Ni4GeSi3 [R3] / MACE-MPA-0 (machine-learned potential) / bulk modulus 174 GPa
hcp Ru [P63/mmc], at 4 GPa / GFN1-xTB (tight binding) / bulk modulus 239 GPa [experimental value: Ru (hcp, P63/mmc) at ambient pressure: bulk modulus 320.8 GPa]
Zr2NbMo2C5 [I4/mmm] / PET-MAD-S 1.6 (machine-learned potential) / bulk modulus 253 GPa
Si [Ia-3] / WC / bulk modulus 91 GPa [experimental value: bulk modulus 117 GPa (Si-III (bc8), pressure derivative fixed at 5, compression)]